When an O atom (bonded to 1 Ga and 3 Zn; 2.48 Å from the defect) at an O vacancy holding two H (charge 0; as two H on metals; the missing O was bonded to 3 In and 1 Ga; nearest metals Ga at 1.7 Å, In at 2.1 Å, In at 2.3 Å, In at 2.6 Å and Zn at 3.4 Å) in InGaZnO4 with an amorphous structure is calculated with r²SCAN (remark: not checked against measurements; a learned potential made the glass; with the core hole its sign may differ), the O 1s XPS binding energy shift (initial-state approximation) referenced to the mean of all O sites in the defect-free film is 0.22 eV and the initial-state contribution to the O 1s binding energy shift, referenced to the same atom with no defect present is -0.23 eV.